Task: estimate the r2SCAN+rVV10 result for SrHfSiO5 (space group C2/c).
Answer: shear modulus of elasticity 49 GPa and Young's modulus 130 GPa